First-principles data

| compound | symmetry | theory | result |
|---|---|---|---|
| Nb₃Rh₂Pd | No. 123 | r2SCAN | states at the Fermi level per eV per atom of its element (Nb 4d) 1.03; states at the Fermi level per eV per atom of its element (Rh 4d) 0.40; states at the Fermi level per eV per atom of its element (Pd 4d) 0.25 |
| La₂MgAg₄Al₃ | No. 115 | r2SCAN | states at the Fermi level per eV per atom of its element (La 5d) 1.39; states at the Fermi level per eV per atom of its element (La 4f) 0.091; states at the Fermi level per eV per atom of its element (Ag 4d) 0.078; states at the Fermi level per eV per atom of its element (Al 3p) 0.73 |
| Mg2HfTa3N6 | C2/m | r2SCAN | states at the Fermi level per eV per atom of its element (Hf 5d) 0.21; states at the Fermi level per eV per atom of its element (Ta 5d) 0.67; states at the Fermi level per eV per atom of its element (N 2p) 0.11 |
| Y3Au2Al7 | R-3m | r2SCAN | states at the Fermi level per eV per atom of its element (Y 4d) 0.75; states at the Fermi level per eV per atom of its element (Au 5d) 0.055; states at the Fermi level per eV per atom of its element (Al 3p) 0.19 |
| CsCe₂S₄ | No. 62 | r2SCAN+rVV10 | states at the Fermi level per eV per atom of its element (Ce 5d) 0.010; states at the Fermi level per eV per atom of its element (Ce 4f) 5.54; states at the Fermi level per eV per atom of its element (S 3p) 0.013 |
| Ti₂Rh₂Zn₃ | No. 12 | r2SCAN | states at the Fermi level per eV per atom of its element (Ti 3d) 0.80; states at the Fermi level per eV per atom of its element (Rh 4d) 0.15; states at the Fermi level per eV per atom of its element (Zn 3d) 0.009 |
| InSnSb | No. 186 | r2SCAN+rVV10 | states at the Fermi level per eV per atom of its element (In 5s) 0.075; states at the Fermi level per eV per atom of its element (In 5p) 0.33; states at the Fermi level per eV per atom of its element (Sn 5s) 0.067; states at the Fermi level per eV per atom of its element (Sn 5p) 0.32; states at the Fermi level per eV per atom of its element (Sb 5s) 0.061; states at the Fermi level per eV per atom of its element (Sb 5p) 0.19 |
| CaFeRuAs2 | I-4m2 | r2SCAN | states at the Fermi level per eV per atom of its element (Ca 3d) 0.10; states at the Fermi level per eV per atom of its element (Fe 3d) 0.36; states at the Fermi level per eV per atom of its element (Ru 4d) 0.54; states at the Fermi level per eV per atom of its element (As 4s) 0.019; states at the Fermi level per eV per atom of its element (As 4p) 0.12 |
| DyRh₂B₂C | No. 139 | r2SCAN | states at the Fermi level per eV per atom of its element (Dy 5d) 0.24; states at the Fermi level per eV per atom of its element (Rh 4d) 0.52; states at the Fermi level per eV per atom of its element (B 2p) 0.15; states at the Fermi level per eV per atom of its element (C 2p) 0.28 |
| LaMgIn₃ | No. 119 | r2SCAN | states at the Fermi level per eV per atom of its element (La 5d) 1.21; states at the Fermi level per eV per atom of its element (La 4f) 0.21; states at the Fermi level per eV per atom of its element (In 5s) 0.14; states at the Fermi level per eV per atom of its element (In 5p) 0.30 |
| LaCo6Ge6 | P6/mmm | r2SCAN | states at the Fermi level per eV per atom of its element (La 5d) 0.12; states at the Fermi level per eV per atom of its element (La 4f) 0.020; states at the Fermi level per eV per atom of its element (Co 3d) 0.35; states at the Fermi level per eV per atom of its element (Ge 4s) 0.006; states at the Fermi level per eV per atom of its element (Ge 4p) 0.098 |
| Ba₇Ga₁₀ | No. 166 | r2SCAN | states at the Fermi level per eV per atom of its element (Ba 5d) 0.41; states at the Fermi level per eV per atom of its element (Ga 4s) 0.021; states at the Fermi level per eV per atom of its element (Ga 4p) 0.22 |